DFT results

With PBEsol, we obtain for Zn6MgS6Se in R3m, rhombohedral a heat of formation of -0.9 eV atom⁻¹. With LDA, we obtain for GaAlIn2Se6 in R3m, rhombohedral (+1.5% uniaxial strain parallel to [11-20]) a calculated bandgap energy of 0.4 eV. With MACE-MPA-0 (machine-learned potential), we obtain for RhPbO3 in P63/mmc, hexagonal a lowest Γ-point phonon frequency excluding acoustic modes (imaginary reported as negative) of -178.0 cm⁻¹. With PET-OMat-S (machine-learned potential), we obtain for Zn2Ag9Fe in P4/mmm, tetragonal an atomic volume of 17 Å3/atom.